Calculated properties

[HSE06 on r2SCAN geometries] amorphous indium gallium zinc oxide with an atomic ratio of In:Ga:Zn = 2:1:3, O atom (bonded to 1 In and 2 Ga; 3.81 Å from the defect) at interstitial H (charge -1; as H on metal; nearest metals Zn at 1.7 Å, Ga at 1.8 Å, In at 2.6 Å, Ga at 3.0 Å and Zn at 3.0 Å) (remark: such values missed their lab check; a learned potential made the glass; usually not the lowest form at this charge): ¹⁷O quadrupole coupling C_Q (eQV_zz/h) = 4.81 MHz